DFT results

Task: estimate the DFT-PBEsol result for random substitution of silicon by aluminum in titanium disilicide [Fddd] (Si-site fraction 9%, overall site fraction 6.2/100).
Answer: typical nearest-neighbor distance d(Al–Al) 3.13 angstrom, typical nearest-neighbor distance from Al to Ti 2.60 angstrom, typical nearest-neighbor distance from Al to Si 2.56 angstrom, typical nearest-neighbor distance d(Ti–Ti) 3.14 angstrom, typical nearest-neighbor distance from Ti to Si 2.53 angstrom and typical nearest-neighbor distance d(Si–Si) 2.52 angstrom

Q: What does DFT-r2SCAN give for amorphous indium silicon oxide (In:Si = 14:1 in atomic ratio) with interstitial hydrogen (sample #5, 152 atoms) (remark: a learned potential made the glass; the activation energy is too high, to judge by measurements on In-Ga-Zn oxides)?
A: The E$_{m}$ (long-range, from the deepest site), q = +1 is 1.31 eV.